Simulation summary

Mo3Nb2Ta (No. 123), point defect Ti_Nb, 1 in 8 by HSE06 → density of states within about 0.4 eV of the Fermi level 0.706 states/eV per atom
MnSb2Te4 (No. 2), point defect Cr_Mn (site 2 of 2), 1 in 4 by PBEsol (remark: not the ground state) → lattice constant a 4.201 Å, lattice constant b 7.196 Å, lattice constant c 14.35 Å, mean distance from the doped site to its 6 nearest neighbours 2.786 Å, change in volume per atom -0.718 %
Al5InP3As3 (No. 156) by PBEsol → density of states within about 0.4 eV of the Fermi level 0.257 states/eV per atom
TiBi2, (101) film, about 9 Å thick, with As for the outermost Bi by mBEEF → density of states within about 0.2 eV of the Fermi level 0.615 states/eV per atom
Sc3YSb4 (No. 65), point defect Ca_Sc (site 1 of 2), 1 in 12 by HSE06 → substitution energy 0.75 eV
FeNb3 (No. 123) by r2SCAN → net moment 0.33 μB per atom
InAg3Mg2 (No. 65), point defect Ga_In, 25% Ga by LDA → density of states within about 0.4 eV of the Fermi level 0.265 states/eV per atom
RhSrKH6 (No. 216) by HISS → mean electron mass 0.58 electron masses
In3CuPd12 (No. 123), point defect Hg_In (site 1 of 2), 1 in 6 by r2SCAN+D3(BJ)-ATM+SOC → substitution energy 1.23 eV
Ni2PtCo3 (No. 12) by LDA → density of states within about 0.2 eV of the Fermi level 1.215 states/eV per atom, spin polarisation near the Fermi level -71.67 %, largest spin moment on one atom 1.719 μB
skippenite (Bi2Se2Te) (R-3m), Ru substituting for Bi, 1 in 14 by MACE-MPA-0 (machine-learned potential) (remark: doubtful: it includes the strain energy of another functional's geometry) → substitution energy 1.20 eV
V2CaSr2O7 (No. 38) by r2SCAN (remark: doubtful: the cell and its end members may not have kept one structure) → energy of mixing from Sr3V2O7 and Ca3V2O7 in the I4/mmm structure 10.28 meV/atom
Sn2Au9Ca3 (No. 12), (001) surface plane, 13.4 Å film by r2SCAN → surface energy 0.88 J/m²
Ga6In18SbSe23 (No. 157) by vdW-DF2 → theoretical gap between filled and empty levels 0.000 eV
AuCaSrSi3 (No. 69) by WC → density of states within about 0.4 eV of the Fermi level 0.240 states/eV per atom
CuPdBaSi (No. 160), (11-20) surface plane, 6.3 Å film by MS1 → work function 2.70 eV
Zn6CaSr5 (No. 65) by r2SCAN+SOC → density of states within about 0.4 eV of the Fermi level 0.696 states/eV per atom
PtTaSe5 (No. 63), two-dimensional (2D) nanosheet, 1 layer by r2SCAN (remark: doubtful) → density of states within about 0.2 eV of the Fermi level 0.224 states/eV per atom
Ni7Ti5 (No. 164) by MEAM (force field) → lowest optical phonon at the zone centre (negative if imaginary) 88.94 cm⁻¹
TiS2 (No. 141), point defect Al_Ti, 1 in 8 by SOGGA → substitution energy 2.15 eV
Co2Ni2GeSi3 (Pm) by AM05 → density of states within about 0.4 eV of the Fermi level 0.359 states/eV per atom
Co7Rh3 (No. 38) by PBEsol → net moment 1.32 μB per atom
Li3BrI2 (No. 44) by PET-MAD-S 1.6 (machine-learned potential) → energy of formation -1.62 eV per atom
CoRu3La2 (No. 166) by PBEsol → lattice constant a 5.297 Å, lattice constant c 13.05 Å